First-principles data

Q: What does Meep, on r²SCAN give for Hf6ON2 in P-31m (gap: HSE06)?
A: The two-pitch best-focus delta of the mask is 6.0 nm and the contrast for dense lines and spaces on the mask is 98.2 %.

Task: estimate the r²SCAN+rVV10 result for Ti5C4N in #166.
Answer: total magnetic moment per atom 0.0 μB/atom

Task: estimate the r²SCAN+U result for Cu5FeO8 in #216.
Answer: total magnetic moment per atom 0.2 μB/atom

Task: estimate the r²SCAN, from the elastic constants result for Ca3Ga2Ge4O14 in C2.
Answer: polycrystalline P-wave velocity VP 6.18 km s⁻¹, transverse elastic wave velocity vt of the polycrystalline material 3.07 km s⁻¹ and Debye characteristic temperature from elastic data 440 K

Task: estimate the r²SCAN's bands fitted to HSE06's (with spin-orbit coupling) result for Ga4GeSb2Te in #82 (temperature: 600, bands: hse06, carriers: holes, doping: 19).
Answer: HSE06+SOC band gap of the bands used 0.85 eV

Q: What does r²SCAN+rVV10 give for Ag2ZrF7 in #15?
A: The E_form is -2.7 eV atom⁻¹.

Q: What does r2SCAN give for YNiGe2 in #63?
A: The transport spin polarisation Pt (negative for minority spin) is 0.00 %, the ωp,min over all directions is 3.52 eV, the ωp (maximum over directions) is 4.99 eV, the resistivity × mean free path (ρλ) is 15.5 10⁻¹⁶ Ω m², the (ρλ)_min (best transport axis) is 13.0 10⁻¹⁶ Ω m² and the resistivity–mean free path product along the least favorable axis is 23.4 10⁻¹⁶ Ω m².

Q: What does a thermal average over PBEsol's bands (fitted to HSE06's, with spin-orbit coupling) give for Be2Ge2As3P in C2?
A: The electron conductivity effective mass (HSE06) is 0.397 m0 and the HSE06 hole conductivity mass m*_cond is 0.336 m0.

Q: What does r2SCAN give for Ba2GeAs2 in #14?
A: The ε∞ (r2SCAN) is 9.98.

Task: estimate the r2SCAN result for Zr2AsS in #160.
Answer: modulus of rigidity 57 GPa and Young's modulus 149 GPa

Q: What does r²SCAN+rVV10 give for InSn2I5 in I4/mcm?
A: The total magnetic moment per atom is 0.0 μB/atom.

Task: estimate the r2SCAN result for Gd2MoO6 in #19.
Answer: bulk modulus B 137 GPa

Task: estimate the r2SCAN result for Rh2Ag in #164.
Answer: E_form 0.2 eV atom⁻¹

Q: What does r2SCAN give for a (011) slab of ZrWMo in #74?
A: The surface energy γ is 3.1 J m-2.

Q: What does PBEsol give for Tm2Zn17 in R-3m?
A: The electrical resistivity of a square nanowire 8 nm wide at 300 K is 37.0 micro-ohm cm.

Q: What does phonons alone in PBEsol, with the spins held in order, at 300 K give for Ni in Fm-3m?
A: The phonon-limited electrical resistivity at 300 K is 1.68 micro-ohm cm and the electron MFP for e-ph scattering ℓe-ph(300 K) is 70.7 nm.
Measurements on Ni (Fm-3m) find a resistivity of 6.84 μΩ cm (fcc, 273 to 298 K).